[transition-state theory on HSE06-D3(BJ)//r2SCAN+rVV10] a-HfO2 slab with 6.7 surface OH per nm², HfI4 adsorbed on a full inhibitor layer of butanethiol (bound by BuSH + OH* → C4H9S* + H2O; 3.3 per nm²), less one molecule per cell,, 1.19 nm² of surface per supercell (remark: not checked against measurements; one patch of a glass that a learned potential made; with estimated vibrations): Arrhenius activation energy for molecular desorption (250 °C) = 2.04 eV, log10 of the first-order rate constant for molecular desorption in s⁻¹ at 150 °C = -5.4, log10 of the first-order rate constant for molecular desorption in s⁻¹ at 250 °C = -0.7, log10 of the first-order rate constant for molecular desorption in s⁻¹ at 350 °C = 2.4
[transition-state theory on r2SCAN+rVV10] a-SiO2 slab with 4.1 surface OH per nm², imidazole adsorbed, 1.45 nm² of surface per supercell (remark: not checked against measurements; one patch of a glass that a learned potential made; the slab has a lower form): Arrhenius activation energy for molecular desorption (250 °C) = 1.21 eV, log10 of the prefactor of molecular desorption in s⁻¹ at 250 °C = 17.0, log10 of the first-order rate constant for molecular desorption in s⁻¹ at 150 °C = 2.6, log10 of the first-order rate constant for molecular desorption in s⁻¹ at 250 °C = 5.3, log10 of the first-order rate constant for molecular desorption in s⁻¹ at 350 °C = 7.2, log10 of the first-order rate constant for molecular desorption in s⁻¹ at 450 °C = 8.5
[transition-state theory on rev-vdW-DF2//r2SCAN+rVV10] bare Ru(0001), NH3 adsorbed on a full inhibitor layer of (dimethylamino)trimethylsilane (bound by SiMe3(NMe2) → SiC5H14N* + ½ H2; 1.9 per nm²), 1.57 nm² cell (remark: r2SCAN+rVV10 missed its lab check on layers' densities and losses): Arrhenius activation energy for molecular desorption (250 °C) = 0.55 eV, log10 of the first-order rate constant for molecular desorption in s⁻¹ at 150 °C = 9.8, log10 of the first-order rate constant for molecular desorption in s⁻¹ at 250 °C = 11.1, log10 of the first-order rate constant for molecular desorption in s⁻¹ at 350 °C = 11.9, log10 of the first-order rate constant for molecular desorption in s⁻¹ at 450 °C = 12.5
[transition-state theory on optB88-vdW//r2SCAN+rVV10] a-TiO2 slab with 4.1 surface OH per nm², tricarbonyl(trimethylenemethane)ruthenium adsorbed on a full inhibitor layer of pyridine (bound by pyridine + H* → C5H6N*; 1.4 per nm²), less one molecule per cell,, 1.46 nm² of surface per supercell (remark: not checked against measurements; one patch of a glass that a learned potential made; with estimated vibrations): Arrhenius activation energy for molecular desorption (250 °C) = 0.70 eV, log10 of the first-order rate constant for molecular desorption in s⁻¹ at 150 °C = 9.2, log10 of the first-order rate constant for molecular desorption in s⁻¹ at 250 °C = 10.8, log10 of the first-order rate constant for molecular desorption in s⁻¹ at 350 °C = 11.9
[transition-state theory on r2SCAN+rVV10] amorphous Si3N4 film surface with NH2 and NH site densities of 4.3 and 4.3 nm⁻², respectively, MoO2Cl2 adsorbed on a full inhibitor layer of phenol (bound by phenol → C6H5O* + H*; 1.7 per nm²), 1.16 nm² of surface per supercell (remark: not checked against measurements; one patch of a glass that a learned potential made; the slab has a lower form; with estimated vibrations): Arrhenius activation energy for molecular desorption (400 °C) = 1.36 eV, log10 of the prefactor of molecular desorption in s⁻¹ at 400 °C = 17.5, log10 of the first-order rate constant for molecular desorption in s⁻¹ at 250 °C = 4.3, log10 of the first-order rate constant for molecular desorption in s⁻¹ at 400 °C = 7.2, log10 of the first-order rate constant for molecular desorption in s⁻¹ at 550 °C = 9.1
[transition-state theory on HSE06-D3(BJ)//r2SCAN+rVV10] a-Al2O3 slab with 7.2 surface OH per nm², bis(ethylcyclopentadienyl)ruthenium adsorbed on a full inhibitor layer of ethanol (bound by EtOH + OH* → C2H5O* + H2O; 5.4 per nm²), 1.11 nm² of surface per supercell (remark: not checked against measurements; one patch of a glass that a learned potential made; the slab has a lower form; with estimated vibrations): Arrhenius activation energy for molecular desorption (250 °C) = 0.63 eV, log10 of the first-order rate constant for molecular desorption in s⁻¹ at 150 °C = 10.7, log10 of the first-order rate constant for molecular desorption in s⁻¹ at 250 °C = 12.2
[transition-state theory on optB88-vdW//r2SCAN+rVV10] clean (110) surface of molybdenum, pyrrole adsorbed, 1.12 nm² of surface per supercell (remark: not checked against measurements): Arrhenius activation energy for molecular desorption (250 °C) = 2.11 eV, log10 of the first-order rate constant for molecular desorption in s⁻¹ at 150 °C = -6.7, log10 of the first-order rate constant for molecular desorption in s⁻¹ at 250 °C = -1.9, log10 of the first-order rate constant for molecular desorption in s⁻¹ at 350 °C = 1.4, log10 of the first-order rate constant for molecular desorption in s⁻¹ at 450 °C = 3.7
[transition-state theory on optB88-vdW//r2SCAN+rVV10] clean (110) surface of tungsten, (cyclopentadienyl)trimethoxohafnium adsorbed on a full inhibitor layer of acetylacetone (enol) (bound by Hacac → C5H7O2* + ½ H2; 2.7 per nm²), less one molecule per cell,, 1.48 nm² of surface per supercell (remark: not checked against measurements; with estimated vibrations): Arrhenius activation energy for molecular desorption (250 °C) = 2.01 eV, log10 of the first-order rate constant for molecular desorption in s⁻¹ at 150 °C = 0.4, log10 of the first-order rate constant for molecular desorption in s⁻¹ at 250 °C = 5.0, log10 of the first-order rate constant for molecular desorption in s⁻¹ at 350 °C = 8.1